scalar-relativistic r2SCAN run on an isolated pair of neutral La and Au atoms, lowest electronic state found, positive if the Au end is positive finished: μ(R = 0.4 Å) = -3.37 D, μ(R = 0.45 Å) = -2.72 D, μ(R = 0.5 Å) = -3.22 D, μ(R = 0.6 Å) = -2.19 D, μ(R = 0.7 Å) = -1.55 D, μ(R = 0.8 Å) = 2.56 D
DFT (r2SCAN) run on Ta in P42/mnm, no. 136, interstitial Co (Co_{i}) diffusion (remark: not checked against measurements) finished: solution energy at the highest saddle point, relative to bulk Co = 2.62 eV
DFT (r2SCAN) run on W in Pm-3n, no. 223, W vacancy migration, self-diffusion finished: relaxation volume Ω_rel of the lowest-energy state = -6.5 Å^3, defect relaxation volume in the saddle-point configuration = -5.9 Å^3
r2SCAN-D4//PBE0-D3(BJ) run on gas-phase reaction Mo(EtCp)2H2 → Mo(EtCp)H2 + EtCp (remark: not checked against measurements; a ground state's spin is unsure) finished: bond-breaking enthalpy at 298 K = 462.1 kJ mol⁻¹
RPBE//rev-vdW-DF2 run on reaction 3 RhCp(CO)2(g) + 2 Si2H6(g) → Rh3Si4(s) + 3 CpH(g) + 6 CO(g) + 9/2 H2(g) (remark: this method missed its lab check, putting depositions too far uphill) finished: ΔE_el for the reaction = -1.02 eV, Gibbs free energy of reaction at 200 °C and 1 bar partial pressure of each gas = -6.26 eV, Gibbs free energy of reaction at 300 °C and 1 bar partial pressure of each gas = -7.28 eV, Gibbs free energy of reaction at 400 °C and 1 bar partial pressure of each gas = -8.29 eV
RPBE on r2SCAN geometries run on CoSi2 in Fm-3m, no. 225, interstitial Li (Li_{i}) diffusion (remark: not checked against measurements) finished: 3D migration barrier = 2.41 eV, solution energy at the highest saddle point, relative to bulk Li = 2.28 eV
DFT (r2SCAN) run on amorphous InGaZnO4, Zn atom (with a share of the trapped electrons; neighbours O at 1.94, 2.03 and 2.13 Å; nearest metal Zn at 2.48 Å; 6.02 Å from the defect) at interstitial H (charge -1; as a hydroxyl; nearest metals Zn at 2.3 Å, In at 2.4 Å, Zn at 2.4 Å, Zn at 2.5 Å and Zn at 2.8 Å) (remark: a learned potential made the glass; it may ionize in a larger cell; metals trap two of the electrons, and in HSE06 such forms are almost never as stable as charge +1; includes a lasting rearrangement of the glass) finished: s-electron gain inside the atomic sphere vs. the same atom with no defect = 0.06
hybrid DFT (HSE06) run on InCd3 in Pm-3m, no. 221, r2SCAN structure (remark: the lattice has imaginary phonons at 295 K in one or more functionals) finished: ρ₀λ product (constant mean free path approximation) = 8.44 ×10⁻¹⁶ Ω m²
HSE06 ΔSCF on r2SCAN+rVV10 geometries run on gaseous gallium trifluoride (GaF3), F atom (bonded to Ga; one of 3 alike), isolated molecule (remark: its lab check passed, but lacked some of these elements) finished: F 1s CEBE (vs. vacuum, calibrated to one measured line) = 692.75 eV, chemical shift ΔE_b of the fluorine 1s binding energy relative to fluorine bonded to hydrogen in HF vapour = -1.56 eV
rev-vdW-DF2 run on transition state for diffusion of F into the Al-terminated θ-CuAl2(001) surface, the most weakly bound atom of an adsorbed layer of 9.6 F atoms/nm² (7 per cell), with the others left on the surface, between its most stable site up to 2.15 Å deep and that 2.15 to 5 Å deep (remark: the layer reconstructs the surface, and other reconstructions may be lower; a whole plane shifted sideways, so it may depend on the slab's size; the saddle leads to a state with a displaced host atom) finished: F–Al NN distance = 1.83 Å, QTAIM charge of F = -1.02 e
DFT (r2SCAN) run on 4H-SiC in P63mc, no. 186, C-on-Si antisite defect next to H in an interstitial position, 4H polytype, charge -1, Cs symmetry, atom: the defect's H, with 1 C as neighbours finished: Einstein wavenumber ν̃_E in the stiffest direction with the remaining atoms held fixed = 2508 cm-1, single-atom vibrational frequency along the axis of intermediate stiffness with all other atoms frozen = 1333 cm-1, lowest vibrational wavenumber from the single-atom partial Hessian (all other atoms frozen) = 1316 cm-1
rev-vdW-DF2 run on the reaction SiC* → C* + Si* on Al/Co-terminated CoAl(110) (remark: this method missed its lab check) finished: E_a from the adsorbed reactant = 0.37 eV
r2SCAN+rVV10//rev-vdW-DF2 run on reaction cyclo[C(CH3)N(CH3)SiN(CH3)]* → SiN(C(CH3)(NCH3))(CH3)* on Ir(111) (remark: the same calculation in rev-vdW-DF2 missed its lab check) finished: E_a from the adsorbed reactant = 0.68 eV
transition-state theory on r2SCAN+rVV10 run on amorphous TiO2 with 4.1 OH/nm², reaction O-H* + MoCp2H2 → O-MoH2(C5H5)* + CpH (MoCp2H2 = bis(cyclopentadienyl)dihydridomolybdenum), 1.46 nm² cell, gas at 10 Pa (remark: this method missed its lab check on sticking probabilities; a lower path may exist; one patch of a glass that a learned potential made; with estimated vibrations) finished: log10 of the attempt frequency for reaction from the adsorbed state in s⁻¹ at 250 °C = 11.6, log10 of the surface reaction rate constant relative to the adsorbed state, k in s⁻¹, T = 250 °C = -2.2
ωB97M-V/SMD//B3LYP-D4 run on third transition state in the aqueous cleavage of the In-O bond of In(OH)2(H2O)-OZn(OH)(H2O)2 (a cluster model of an oxide of In, Ga, Zn or Sn, such as IGZO or ITO) by H3PO4, 3 further explicit waters, etchant at 1 mol/L, a path on which the metal first binds the new group; at this point: In-O breaks finished: In–O(leaving group) Wiberg bond index = 0.05, IAO atomic charge at the In centre = 1.57 e, intrinsic atomic orbital (IAO) charge of the departing oxygen = -0.83 e
r2SCAN on HSE06 geometries run on diamond cubic Si in Fd-3m, Se on Si's site next to a vacancy of Si, charge -1, spin 1/2, about Cs symmetry, nucleus: Se with 3 Si at 2.43 Å, part of the defect, 3.61 Å from the atom with the most spin (remark: sensitive to the k-mesh; rough, as it's sensitive to the k-mesh; the isotropic part lacks core polarization; in a test radical the isotropic part was over 25% off the all-electron value) finished: isotropic ⁷⁷Se hyperfine coupling constant = -31.6 MHz, ⁷⁷Se dipolar hyperfine constant T (A∥ = A_iso + 2T) = -1.61 MHz
B2GP-PLYP-D3(BJ)//ωB97X-D3(BJ) run on gas-phase dissociative ionization e⁻ + WF5(OtBu) → WF4(OtBu)⁺ (as loosely held pieces) + F + 2 e⁻ (remark: not checked against measurements) finished: thermodynamic threshold energy at 0 K = 11.95 eV
ωB97M-V//PBE0-D3(BJ) run on gas-phase reaction La(OiPr)3 + H2O → La(OH)(OiPr)2 + iPrOH (remark: not checked against measurements; the saddle lies below the separated products; the reactants first form a complex; the barrier from the reactants' complex may be much higher) finished: one-step barrier height in enthalpy at 298 K with respect to the free reactants = -65.2 kJ mol⁻¹, G_TS − ΣG(separated reactants) at 298 K and 1 bar, one step = -19 kJ mol⁻¹, G_TS − ΣG(separated reactants) at 500 K and 1 bar, one step = 14 kJ mol⁻¹, G_TS − ΣG(separated reactants) at 700 K and 1 bar, one step = 46 kJ mol⁻¹
RPBE ΔSCF on r2SCAN+rVV10 geometries run on pristine NiAl(110), surface Ni atom (bonded to 6 Al and 3 Ni, and to C of the adsorbate; 0.1 Å below the adsorbate-free surface's top heavy atom) beside intact adsorbed HCHO, coverage 1.08 per nm² (remark: its lab check passed, but had no case like this) finished: nickel 2p3/2 electron binding energy below the Fermi level after calibration against a single experimental peak = 853.01 eV, Ni 2p3/2 CLS relative to the substrate component = 0.14 eV
B3LYP-D4/C-PCM run on second intermediate in the aqueous cleavage of the Si-Si bond of SiH(OSiH3)(SiH3)-SiH3 (a cluster model of silicon's native oxide) by water, 3 further explicit waters, in pure water, associative path; at this point: adduct finished: Si–Si distance to the leaving group = 2.359 Å
r2SCAN+rVV10 run on wurtzite AlN with Ca on 8.33% of the cation sites and Si on 8.33% of the cation sites, (0001) film at -3% biaxial strain, one quasi-random Al40Ca4Si4N48 cell, uniform polarization reversal through the layered hexagonal structure (remark: not checked against measurements) finished: activation barrier for ferroelectric switching = 688.1 meV per formula unit, reaction energy of polarization switching, E_final − E_initial, without dopant rearrangement = 0.9 meV per formula unit, half the switched polarization along c = 147.2 μC cm⁻²
CCSD(T)//ωB97X-D3(BJ) run on the gas-phase dissociation SeCl(NCO) → Se(NCO) + Cl (remark: not checked against measurements) finished: D_0 = 2.46 eV
PBEsol on r2SCAN geometries run on BN in F-43m, no. 216, He interstitial at the (111) coherent twin boundary, a rotation twin, charge 0 (remark: not checked against measurements) finished: minimum segregation energy over the fault sites (E_seg < 0 when bound) = -0.709 eV
DFT (r2SCAN) run on 2H-MoS2 in P63/mmc, Cl on S's site next to interstitial H, 2H polytype, at the measured lattice, charge 0, Cs symmetry, local vibrational mode: the 3rd highest of 5, a bend or wag of H across its bonds to Mo and Cl finished: fractional contribution of the defect's hydrogen atom to the kinetic energy of the mode = 0.87, kinetic energy fraction of the mode localized on a Mo neighbor at 1.62 Å from the defect H = 0.09, inclination to the c axis of the motion of the hydrogen atom in the defect = 90 deg
rev-vdW-DF2 run on the reaction Ru(dmpd)2* → Ru(dmpd)* + dmpd* on Ru(10-11), dmpd: 2,4-dimethylpentadienyl (remark: this method missed its lab check; the path may rise further; only an estimate, as no saddle converged) finished: E_a from the adsorbed reactant = 0.45 eV, TS energy vs. gas-phase reactant = -0.84 eV
r2SCAN on r2SCAN+rVV10 geometries run on clean Mo(110), surface Mo atom (bonded to 10 Mo, and to C of the adsorbate; level with the adsorbate-free surface's top heavy atom; one of 2 alike) beside the adsorbed product of the step ZnEt2 → ZnEt* + Et*, coverage 0.89 per nm² (remark: the product may have lower forms) finished: ground-state partial charge on Mo from Bader analysis = 0.10 e, Bader charge on Mo in the core-hole state, including the charge of the hole = -0.33 e
DFT (PBEsol) run on P21/c monoclinic phase of HfO2 with Gd dopants at 6.25% of cation sites and charge-neutralizing O vacancies at 1.56% of sites, stress-free, one quasi-random Hf30Gd2O63 cell (remark: not checked against measurements) finished: energy referenced to the polar Pca21 structure = -47.7 meV per formula unit
r2SCAN+rVV10 run on Ti(NEtMe)4 adsorbed on bare C54-TiSi2(001), coverage 0.64 per nm², intact (remark: not checked against measurements; partly dissociated, with a bond stretched by over 18%; the thin slab distorts; the surface is metastable, as it has a lower form; at best metastable, as a reacted form is lower in r2SCAN+rVV10; a bond of the surface opens) finished: E_ad (negative values indicate attraction to the surface) = -2.16 eV
a collision-limit estimate on CCSD(T)//PBE0-D3(BJ) run on gas-phase reaction SiF(OMe)3 → SiF(OMe)2 + OMe (remark: not checked against measurements) finished: upper limit of log10 k∞ (k∞ in s⁻¹) at 200 °C = -38.3, upper limit of log10 k∞ (k∞ in s⁻¹) at 300 °C = -28.1, upper limit of log10 k∞ (k∞ in s⁻¹) at 400 °C = -21.0
r2SCAN+rVV10 run on Si0.5Ge0.5(100)-(2×1), with one Cl on each dimer atom, reaction Ge2H6 → GeH2(GeH3)* + H*, 1.22 nm² cell (remark: this method missed its lab check on barriers; one random arrangement of the alloy) finished: TS energy relative to separated reactants = 1.42 eV
HSE06 on r2SCAN geometries run on 3C-SiC (F-43m) with N on 6.25% of the Si sites (3.0×10²¹ cm⁻³), periodic array of neutral dopants, at the undoped r2SCAN lattice, site symmetry 3m, no spin-orbit coupling (remark: not checked against measurements) finished: calculated host bandgap before doping = 2.223 eV, calculated E_LUMO − E_HOMO of the doped cell over the sampled k-points = 1.112 eV
DFT (r2SCAN) run on a regular Al-O bond near the interface of Al2O3 on As-terminated In0.5Ga0.5As(001), 1.0 Å into the amorphous Al2O3 from interface 1, the upper As-terminated (001) face of In0.5Ga0.5As against Al2O3, total charge 0, reaction: Al-O + H2O → Al-OH + H-O (remark: one path at one site in one model; the bonds that change differ from those named; the reactants have a lower arrangement; not checked against measurements) finished: energy of the reaction-path starting point relative to the neutral site and H2O at infinite separation = 0.32 eV